Calculated properties

vanadium(III) nitride (VN) [P6̄m2], vacancy-mediated In diffusion, In substituting for N together with an N vacancy as the initial state, whose lowest-energy solute-vacancy complex places In on an V site
functional: RPBE on r2SCAN geometries
remark: the same calculation in r2SCAN missed its lab check; a structure wasn't relaxed in its final electronic state; an upper bound
activation energy of diffusion at a fixed vacancy concentration: 2.25 eV